## Pb2ZrTiO6 (R3m), interstitial W
HSE06 results
r_min(W–O), charge state q = +6: 1.84 angstrom
r_min(W–O), charge state q = +4: 1.85 angstrom
r_min(W–O), charge state q = +3: 1.86 angstrom
r_min(W–O), charge state q = +2: 2.03 angstrom
r_min(W–O), charge state q = +1: 2.08 angstrom
r_min(W–O), charge state q = 0: 2.11 angstrom

## an isolated pair of neutral B and Os atoms, lowest electronic state found, relative to the separate atoms
scalar-relativistic LDA results
remark: not checked against measurements; lacks spin-orbit coupling, which matters here
E_int at R = 0.7 Å: 185.4 eV
E_int at R = 0.8 Å: 106.9 eV
E_int at R = 0.9 Å: 61.70 eV
E_int at R = 1 Å: 35.19 eV
E_int at R = 1.1 Å: 18.14 eV
E_int at R = 1.2 Å: 7.761 eV

## N on O's site in amorphous Ga-Zn oxide (Ga:Zn = 2:1), at an O site originally bonded to Ga at 1.83 Å, Ga at 1.94 Å, Zn at 2.09 Å, Fermi level at the conduction band minimum, against ½N2 and ½O2
DD-PBE0 results
remark: a learned potential made the glass; not checked against measurements, and a related check on crystals missed; one site in one model; includes a lasting rearrangement of the glass
defect formation energy, q = +1: 7.29 eV

## otherwise H-terminated Ge(110), band of the antisymmetric Si-H stretch of SiH3 bonded to Ge (one mode per cell) at the reacting site before the step SiH3* → SiH* + H2(g) (at two bonded surface atoms (Ge-SiH3 and Ge-H)), cell area 1.4 nm²
rev-vdW-DF2 results
vibrational frequency in the harmonic approximation: 2139 1/cm

## a-InGaZnO4 cooled at a rate of 3 × 10¹² K/s, Zn atom (bonded to 4 O; 3.35 Å from the defect) at interstitial H (charge -1; as a hydroxyl; nearest metals Ga at 2.4 Å, Zn at 2.5 Å, Zn at 2.6 Å, In at 2.7 Å and In at 2.8 Å)
HSE06 on r2SCAN geometries results
remark: such values missed their lab check; a learned potential made the glass; metals trap two of the electrons, and in HSE06 such forms are almost never as stable as charge +1; includes a lasting rearrangement of the glass
⁶⁷Zn quadrupolar coupling constant C_Q: 26.8 MHz

## electron-attachment-induced CF3 loss from gas-phase GeH2(CF3) giving GeH2⁻
CCSD(T)//ωB97X-D3(BJ) results
remark: not checked against measurements
thermochemical onset at 0 K: 1.03 eV

## gas-phase dissociation HfCl4(OMe2)⁺ → HfCl3(OMe2) + Cl⁺
ωB97M-V//ωB97X-D3(BJ) results
remark: not checked against measurements
ΔE of dissociation at 0 K: 8.29 eV

## perovskite-structured BaTiO3, (001) epilayer, biaxial strain -3%, SG P4mm, pseudocubic a ≤ b, single domain, T = 0 K, const. strain
r2SCAN+rVV10 with PBEsol's Born charges and ε∞ results
remark: this method missed its lab check; the cell is polar, so this may be a frozen ferroelectric's response
relative permittivity normal to the film between −1 and +1 MV/cm: 18.9
polarisation response to a 1 MV/cm field normal to the film, in the less polarisable sense: 1.59 μC/cm²
capacitive energy density at 1 MV/cm (E ⊥ film plane, stiffer bias direction): 0.79 J/cm³

## dissociative electron attachment to gas-phase OsOF3 yielding O⁻ and OsF3
PBE0-D3(BJ)//ωB97X-D3(BJ) results
remark: not checked against measurements
thermochemical onset at 0 K: 3.88 eV

## Zn(C2H5)(acac) on Ir(111), acac: acetylacetonate
rev-vdW-DF2 results
longest C–O bond in the adsorbed species: 1.41 angstrom

## the reaction CH2C(CH2)NH* → CH2C(CH2)N* + H* on Si-terminated NiSi2(111)
harmonic transition-state theory on rev-vdW-DF2 results
remark: this method missed its lab check on barriers
log10(kf/s⁻¹) at 200 °C: 0.7
log10(kf/s⁻¹) at 300 °C: 2.9
log10(kf/s⁻¹) at 400 °C: 4.4
log10 of the reverse rate coefficient in s⁻¹ per surface site at 300 °C, for unit coverages of the reacting species: 5.2

## clean AlN(10-10) surface, surface Al atom (bonded to 3 N, and to N of the adsorbate; level with the adsorbate-free surface's top heavy atom; one of 2 alike) beside intact adsorbed SiMe2(NMe2)2, adsorbate coverage of 1.08 per nm²
HSE06 ΔSCF on r2SCAN+rVV10 geometries results
remark: its lab check passed, but had no case like this; at best metastable, as a reacted form is lower
Al 2p3/2 binding energy shift relative to the substrate peak: 0.50 eV

## C-for-O substitution in the TiN(001)/a-SiO2/TiN(001) stack (excess O: 1.7 nm⁻²), 2.7 Å from the outermost atomic plane of the electrode at interface 1, coordinated by 2 Si and 1 Ti, 8.6×10¹³ cm⁻²
LAK results
remark: one site in one model; the defect moves or rebonds away from this site; includes another atom's leaving its site; another form of the defect shifts it differently; only its sign was checked against measurements
change in n-type Schottky barrier height, ΔSBH_n (positive with rising EWF): 0.54 eV

## hexagonal Y3Ni7B2 (P63/mmc), relaxed using the r2SCAN functional
PBEsol results
mean Fermi velocity vF: 2.65 ×10⁵ m/s

## the reaction AlH(CH3)2* + RhCl3* → AlH(CH3)2Cl* + RhCl2* on Al/Rh-terminated RhAl(110)
harmonic transition-state theory on r2SCAN+rVV10//rev-vdW-DF2 results
remark: the same calculation in rev-vdW-DF2 missed its lab check on barriers; a bond is so stretched that an adsorbate may be little more than its pieces; the saddle is only one stage's, and another may be higher; DFT didn't follow the whole path
log10(kf/s⁻¹) at 200 °C, per site at unit coverages: 9.4
log10(kf/s⁻¹) at 300 °C, per site at unit coverages: 9.9
log10(kf/s⁻¹) at 400 °C, per site at unit coverages: 10.2
log10 of the reverse rate coefficient in s⁻¹ per surface site at 300 °C, for unit coverages of the reacting species: 2.7

## Gd in place of Hf at the 180° domain wall on (100) in polar orthorhombic (Pca21) HfO2, with the tetragonal pattern kept and the polar layers in register, charge -1, defect at (0, 0, 0) of the non-polar parent's cell, one defect per 51 Å² of wall, wall moving with oxygen staying in its cation tetrahedron
LDA on r2SCAN+rVV10 geometries results
remark: not checked against measurements; depends on the cell's width
intrinsic domain-wall motion barrier (no defect) for the same wall area: 0.316 eV

## amorphous InGaZnO_x (In/Ga/Zn molar ratio 4/1/1), In atom (bonded to 6 O; 3.92 Å from the defect) at an O vacancy holding one H (charge +1; as H on metal; the missing O was bonded to 3 In and 1 Zn; nearest metals Zn at 1.9 Å, In at 2.1 Å, In at 2.2 Å, In at 2.4 Å and In at 3.6 Å)
r2SCAN results
remark: not checked against measurements; a learned potential made the glass; without the cell's charged background, about 0.2 eV higher per unit of positive charge; with the core hole its sign may differ
In 1s XPS binding energy shift (initial-state approximation) referenced to the mean of all In sites in the defect-free film: -0.07 eV
In 1s binding energy shift in the initial-state approximation, relative to the same atom without the defect: 0.15 eV

## gaseous triisobutylaluminium (Al(iBu)3), C atom (bonded to 2 H, C and Al; one of 3 alike), isolated molecule
r2SCAN ΔSCF on r2SCAN+rVV10 geometries results
remark: its lab check passed, but lacked some of these elements
carbon 1s ionisation energy referred to the vacuum level and calibrated against one measured line: 288.94 eV
XPS chemical shift of C 1s vs. C bonded to 4 H in CH4(g): -1.90 eV
C 1s CLS in the initial-state approximation, relative to C bonded to 4 H in an isolated CH4 molecule: -0.44 eV
final-state contribution to the C 1s core-level shift relative to C bonded to 4 H in gas-phase CH4: -1.46 eV

## EtOH adsorbed on bare TiN(111), ending in Ti, coverage 1.08 per nm², reacted: split into C2H5O (on Ti) and H (on Ti), 1 O-H bond opened
rev-vdW-DF2 results
remark: the same calculation in r2SCAN+rVV10 missed its lab check; other products may be lower
reaction energy for chemisorption from the gas, with reaction at the surface (negative = exothermic): -4.30 eV

## polar dissociation of an isolated CHBrI molecule to CHI⁺ and Br⁻ by electron impact
B2GP-PLYP-D3(BJ)//ωB97X-D3(BJ) results
remark: not checked against measurements
thermochemical onset at 0 K: 8.33 eV

## Si, substitutional Sn atom neighboring a substitutional Ga atom, charge 0, spin 1/2, about C3v symmetry, nucleus: Si with 4 Si at 2.35 to 2.36 Å, 5.97 Å from the atom with the most spin, mean of 3 alike
PBEsol on HSE06 geometries results
remark: probably depends on the cell's size
integrated spin magnetization in the atom's Voronoi volume: 0.023 electrons

## aqueous [WOF5(OH)]²⁻, pentagonal bipyramidal, singlet
ωB97M-V/SMD//B3LYP-D4 with no outer waters results
E_HOMO: -10.548 eV
LUMO energy (may be a diffuse state): 0.879 eV
implicit solvation energy: -846.1 kJ mol⁻¹
dipole moment μ about the centre of mass: 2.66 D

## an isolated pair of neutral Rb and Tl atoms, lowest electronic state found, relative to the separate atoms
scalar-relativistic MP2 results
remark: not checked against measurements
E_int at R = 0.45 Å: 4963.6 eV
E_int at R = 0.5 Å: 3533.5 eV
E_int at R = 0.6 Å: 1922.1 eV
E_int at R = 0.7 Å: 1130.6 eV
E_int at R = 0.8 Å: 689.0 eV
E_int at R = 0.9 Å: 426.4 eV

## GaN, F-for-N substitution, μ_tot(q = +1) = 1 μB, μ_tot(q = 0) = 0 μB
DD-r2SCAN results
remark: one charge is never the lowest (negative U); such values missed their lab check
reorganisation energy λ for q = +1, starting at the q = 0 equilibrium geometry: 1.30 eV
mean number of phonons emitted (Huang–Rhys factor) on relaxing in charge state +1 from the charge 0 geometry: 64
ħω_eff, charge state q = +1, along the +1/0 configuration coordinate: 18 meV
reorganisation energy λ for q = 0, starting at the q = +1 equilibrium geometry: 0.98 eV
mean number of phonons emitted (Huang–Rhys factor) on relaxing in charge state 0 from the charge +1 geometry: 37
ħω_eff, charge state q = 0, along the +1/0 configuration coordinate: 24 meV

## polar orthorhombic (Pca21) HfO2 with Mg on 3.12% of the cation sites and compensating vacancies on 1.56% of the O sites, (111) film at -3% biaxial strain, one quasi-random Hf31MgO63 cell, single domain, axis 1 the long one and 3 along the polarization as counted from fluorite
LDA results
remark: not checked against measurements
substrate-clamped piezoelectric constant d33,f in the out-of-plane direction: -2.94 pm/V

## rhombohedral AlF3, Ru interstitial defect
DD-RSH-CAM results
remark: a lower state may be missing; the carriers may be the host's own; a charge may not be stable; the guest may have taken a host atom's site; a further charge may be stable; this method missed its lab check
q_max (stable charge states): 5 e

## aqueous cleavage of the Si-O bond of SiH2(SiH3)-OH (a cluster model of silicon) by HF with H3O⁺, associative reaction path, 1 M etchant as a preformed complex, 3 added explicit waters
r2SCAN-D4/SMD//B3LYP-D4 results
remark: this method missed its lab check
Δ‡G at 25 °C (greatest increase from the reactants or any preceding local minimum): 44.5 kJ mol⁻¹
base-10 logarithm of the per-bond Eyring rate in s⁻¹ at 25 °C and a pre-associated etchant concentration of 1 mol L⁻¹: 5.0

## aqueous half-reaction [MoF(OH)3(H2O)2] + e⁻ ⇌ [MoF(OH)3(H2O)2]⁻
ωB97M-V/C-PCM//B3LYP-D4 with no outer waters and a literature proton hydration energy results
remark: the same calculation in ωB97M-V/SMD missed its lab check
standard electrode potential vs SHE: -1.01 V

## Ge(OMe)4 adsorbed on hydroxylated α-Al2O3(0001), with 15.3 bridging OH per nm², adsorbed as the whole molecule, 0.73 per square nanometre
ωB97M-V//r2SCAN+rVV10 results
remark: not checked against measurements
adsorption energy E_ads (negative = exothermic): -1.04 eV

## gaseous S2, name: disulfur
CCSD(T)//ωB97X-D3(BJ) results
IP_ad: 9.32 eV
EA_ad: 1.65 eV

## Hf–N bond breaking by HF2⁻(aq) in the Hf(OH)3-NHHf(OH)3 cluster model of an oxidized Hf nitride surface, 3 additional explicit water molecules, 1 M etchant, pathway in which the metal first binds the incoming group
ωB97M-V/SMD//B3LYP-D4 results
remark: this method missed its lab check; includes the metal's uptake of water; the metal may hold too few waters; forms with a further bridge, which can be much lower, were left out
E_elec(RC) rel. to isolated reactants: -243.8 kJ mol⁻¹
electronic energy change from the separated reactants to the first transition state (forming the Hf-F bond): -231.9 kJ mol⁻¹
electronic energy of the pre-cleavage intermediate bearing a new non-water ligand on the metal, referenced to the free reactants: -306.5 kJ mol⁻¹
relative electronic energy of TS2 (Hf-N scission, separated reactants as zero): -233.8 kJ mol⁻¹
Eel(product complex) − Eel(separated reactants): -361.7 kJ mol⁻¹

## polar orthorhombic (Pca21) Hf0.5Zr0.5O2 with La on 6.25% of the cation sites and compensating vacancies on 1.56% of the O sites, -1% biaxially strained (001) film, disorder represented by a single Hf15Zr15La2O63 SQS, concerted polarization flip via Pbcm as the oxygens pass between cations from one side of their plane to the other
LDA results
remark: the same calculation in r2SCAN+rVV10 missed its lab check; real films switch at far lower fields
intrinsic switching field from the maximum slope of the energy path, forward: 18.1 MV/cm
intrinsic switching field from the maximum slope of the energy path, backward: 17.8 MV/cm